Task: estimate the DFT (r2SCAN) result for the (001) surface of Ti2Rh [I4/mmm] (ending in Rh over Ti).
Answer: work function 4.0 eV

Q: What does r2SCAN with HSE06 band edges give for a gallium atom occupying a titanium lattice site in silver hexafluorotitanate [P4$_{2}$/mnm, #136] (remark: further charges may be stable)?
A: The unpaired electrons (charge 0) is 1 and the unpaired electrons (charge -1) is 0.00.

Task: estimate the r2SCAN with HSE06 band edges result for P vacancy in HgP2 [P43212] (site 8b at 0.02 0.02 0.63) (remark: further charges may be stable).
Answer: emission width at 300 K (electron capture at charge 0) 0.26 eV

Task: estimate the r2SCAN+rVV10 result for the (10$\bar{1}$4) surface of MgCdSeS [R3m, #160] (Cd-terminated, with Se beneath, from the bulk band edges).
Answer: electron affinity 3.7 eV

Q: What does r2SCAN with HSE06 band edges give for a zinc antisite on the silicon site in stannite copper zinc silicon sulfide (remark: further charges may be stable)?
A: The unpaired electrons (charge 0) is 2, the unpaired electrons (charge -1) is 1 and the unpaired electrons (charge -2) is 0.00.

Task: estimate the r2SCAN with HSE06 band edges result for a bromine atom occupying a sulfur lattice site in cobalt sulfarsenide [Pmn2$_{1}$, #31] (at the allowed chemical potentials that minimize its formation energy) (remark: further charges may be stable).
Answer: formation energy with Fermi level at valence band top (charge +1) 1.46 eV and formation energy with Fermi level at valence band top (charge 0) 2.26 eV

Task: estimate the r2SCAN with HSE06 band edges result for a lithium atom occupying a magnesium lattice site in MgZnSeS [P3m1, #156] (remark: further charges may be stable).
Answer: unpaired electrons (charge 0) 1 and unpaired electrons (charge -1) 0.00

Task: estimate the r2SCAN+rVV10 result for a random alloy of Ti0.641Zr0.359S2 [P-3m1].
Answer: mean nearest neighbour distances (Ti–S) 2.44 Å and mean nearest neighbour distances (Zr–S) 2.54 Å

Q: What does DFT (r2SCAN) give for the (10$\bar{1}$0) surface of RbPbIO$_{6}$ [P6$_{3}$22, #182] (terminated by Pb (out of PbI), with 2 O, 2 O, I (out of PbI) and 2 O beneath)?
A: The surface energy is 0.9 J/m2.

Q: What does r2SCAN with HSE06 band edges give for a dysprosium atom occupying a zinc lattice site in ZnSiAsP [Cc, #9] (at the allowed chemical potentials that minimize its formation energy)?
A: The formation energy with Fermi level at valence band top (charge +1) is 1.70 eV, the formation energy with Fermi level at valence band top (charge 0) is 3.47 eV and the formation energy with Fermi level at valence band top (charge -1) is 5.27 eV.

Task: estimate the DFT (r2SCAN) result for the (0 0 1) surface of BaIrIn$_{4}$ [Pmma, #51] (Ba-terminated, with 2 In beneath).
Answer: tensile surface stress averaged over directions 0.9 N/m

Task: estimate the DD-RSH-CAM result for the oxygen vacancy in strontium zirconate [Pnma, #62] (Wyckoff site 4c, atomic coordinates 0.48, 0.25, 0.57) (remark: further charges may be stable).
Answer: zero phonon line (hole capture at charge +1) 4.37 eV, relaxation energy (hole capture at charge +1) 1.08 eV, mean phonon energy (hole capture at charge +1) 57 meV, lower bound on the Huang Rhys factor (hole capture at charge +1) 18.8, classical barrier to nonradiative capture (hole capture at charge +1) 2.52 eV and emission peak if radiative (hole capture at charge +1) 3.30 eV

Q: What does r2SCAN with HSE06 band edges give for an arsenic atom occupying a germanium lattice site in yavapaiite-type BaGe(PO$_{4}$)$_{2}$ [C2/m, #12]?
A: The transition level above valence band (+1/-1) is 3.50 eV and the transition level below conduction band (+1/-1) is 3.04 eV.

Q: What does r2SCAN+rVV10 with HSE06 band edges give for a chlorine atom occupying a selenium lattice site in Rb$_{2}$Se$_{2}$ [P$\bar{6}$2m, #189] (4h position, fractional coordinates 1/3, 2/3, 0.2)?
A: The transition level above valence band (0/-1) is 1.04 eV and the transition level below conduction band (0/-1) is 0.83 eV.

Task: estimate the hybrid DFT (HSE06) result for the (110) surface of AuGeP [C2] (ending in Ge over Au, from the bulk band edges).
Answer: ionization energy 4.6 eV

Q: What does DFT (r2SCAN) give for the (1 0 0) surface of Zn$_{4}$P$_{6}$N$_{12}$S [I$\bar{4}$3m, #217] (terminated by a half-occupied layer of P, with 2 Zn beneath)?
A: The outer atoms move out from slab middle (P) is 0.17 Å.

Q: What does DFT (r2SCAN) give for the (0 0 1) surface of CaC2-type barium peroxide (O-terminated, with Ba beneath, from the bulk band edges)?
A: The ionization energy is 4.6 eV.

Q: What does DFT (r2SCAN) give for the (1 1 2) surface of Fe$_{2}$CoAl [Immm, #71] (Fe$_{2}$CoAl-terminated, with Fe$_{2}$CoAl beneath)?
A: The outer atoms move out from slab middle (Fe) is -0.04 Å, the outer atoms move out from slab middle (Co) is -0.08 Å and the outer atoms move out from slab middle (Al) is 0.07 Å.

Q: What does DFT (r2SCAN) give for Si on Sn's site in rutile SnO2 [P42/mnm]?
A: The transition level above valence band (+1/0) is -0.10 eV.

Task: estimate the r2SCAN+rVV10 result for C$_{26}$H$_{22}$Bi$_{2}$Br$_{6}$S$_{4}$ [P$\bar{1}$, #2].
Answer: exfoliation energy 12.7 meV/Å², exfoliation energy 26 meV/atom and layer ionisation energy 5.39 eV

Task: estimate the r2SCAN+rVV10 with HSE06 band edges result for a selenium antisite on the sulfur site in Cd$_{5}$SeS$_{4}$ [R3m, #160] (3a position (0, 0, 0.25), optimal growth conditions for forming this defect).
Answer: formation energy with Fermi level at valence band top (charge 0) 0.03 eV

Q: What does hybrid DFT (HSE06) give for $\mathrm{Cu_{i}}$ diffusion in strontium titanate (tetragonal, 1+ charge state) (remark: this method missed its lab check)?
A: The migration barrier (in all three dimensions) is 1.17 eV.

Q: What does r2SCAN with HSE06 band edges give for S on O's site in Ca4P6O19 [P-1] (site 2i at 0.18 0.97 0.44)?
A: The transition level above valence band (+2/+1) is 0.94 eV, the transition level below conduction band (+2/+1) is 6.50 eV, the transition level above valence band (+1/0) is 1.41 eV, the transition level below conduction band (+1/0) is 6.03 eV, the transition level above valence band (0/-2) is 4.61 eV and the transition level below conduction band (0/-2) is 2.82 eV.

Task: estimate the DFT (r2SCAN) result for a statistically disordered mixed crystal of In$_{0.75}$Al$_{0.25}$N [P6$_{3}$mc, #186].
Answer: mixing energy 44.6 meV/atom, interaction parameter 0.475 eV per shared site, density 6.29 g/cm³ and volume above Vegard's law -0.3 %